DFT results

Bi$_{4}$Ti(001) slab in C2/c, film 9.0 angstroms in thickness by PBEsol → DOS near E$_{F}$ (about ±0.2 eV) 0.706 states/eV per atom
PtSeTe in P3m1, neutral platinum self-interstitial (Pt$_\text{i}$), 45-atom supercell, elemental reference states by r²SCAN+D3(BJ) → energy of formation 1.18 eV
Al$_{5}$N$_{3}$O$_{3}$ in Pmm2, fluorine at the oxygen position (F$_\text{O}$) (2-fold site), sublattice concentration 1/12 by SevenNet-l3i5 (machine-learned potential) → energy of substitution -0.17 eV
YInI6, sheet by PBEsol → ionization potential 6.43 eV